DFT results

Sr2FeAsO6 (Fm-3m); r²SCAN+U; high-frequency edge of the phonon DOS: 771 cm⁻¹; DOS-weighted average phonon frequency ωav: 328 cm⁻¹; Debye temp. (from avg. phonon frequency): 628 K; width of the largest phonon bandgap: 91 cm⁻¹; vibrational energy at 0 K: 60.9 meV/atom; gravimetric heat capacity at constant volume (298 K): 0.493 J/g·K
strontium manganese sulfide Sr5MnS6 (C2/m); r²SCAN+rVV10; high-frequency edge of the phonon DOS: 300 cm⁻¹; highest zone-centre LO frequency: 300 cm⁻¹; DOS-weighted average phonon frequency ωav: 160 cm⁻¹; Debye temp. (from avg. phonon frequency): 307 K; width of the largest phonon bandgap: 17 cm⁻¹; vibrational energy at 0 K: 29.8 meV/atom
FeAlTeO6 (P-31c); r²SCAN+U; high-frequency edge of the phonon DOS: 778 cm⁻¹; DOS-weighted average phonon frequency ωav: 433 cm⁻¹; Debye temp. (from avg. phonon frequency): 831 K; width of the largest phonon bandgap: 20 cm⁻¹; vibrational energy at 0 K: 80.5 meV/atom; gravimetric heat capacity at constant volume (298 K): 0.508 J/g·K
BiO(NO3) (Pcca); r²SCAN+rVV10; high-frequency edge of the phonon DOS: 1639 cm⁻¹; highest zone-centre LO frequency: 1639 cm⁻¹; DOS-weighted average phonon frequency ωav: 463 cm⁻¹; Debye temp. (from avg. phonon frequency): 888 K; width of the largest phonon bandgap: 308 cm⁻¹; vibrational energy at 0 K: 86.1 meV/atom
TaZn2 intermetallic (P63/mmc); r²SCAN; high-frequency edge of the phonon DOS: 323 cm⁻¹; DOS-weighted average phonon frequency ωav: 164 cm⁻¹; Debye temp. (from avg. phonon frequency): 315 K; width of the largest phonon bandgap: 0 cm⁻¹; vibrational energy at 0 K: 30.6 meV/atom; gravimetric heat capacity at constant volume (298 K): 0.227 J/g·K
copper gold indium sulfide CuAuIn2S4 (Fmm2); r²SCAN; high-frequency edge of the phonon DOS: 358 cm⁻¹; DOS-weighted average phonon frequency ωav: 180 cm⁻¹; Debye temp. (from avg. phonon frequency): 346 K; width of the largest phonon bandgap: 75 cm⁻¹; vibrational energy at 0 K: 33.5 meV/atom; gravimetric heat capacity at constant volume (298 K): 0.297 J/g·K
Mg3NiO4 (Cmmm); r²SCAN+U; high-frequency edge of the phonon DOS: 677 cm⁻¹; highest zone-centre LO frequency: 675 cm⁻¹; DOS-weighted average phonon frequency ωav: 383 cm⁻¹; Debye temp. (from avg. phonon frequency): 735 K; width of the largest phonon bandgap: 0 cm⁻¹; vibrational energy at 0 K: 71.3 meV/atom
β2-Na2ThF6; r²SCAN; high-frequency edge of the phonon DOS: 476 cm⁻¹; highest zone-centre LO frequency: 475 cm⁻¹; DOS-weighted average phonon frequency ωav: 231 cm⁻¹; Debye temp. (from avg. phonon frequency): 443 K; width of the largest phonon bandgap: 0 cm⁻¹; vibrational energy at 0 K: 43.0 meV/atom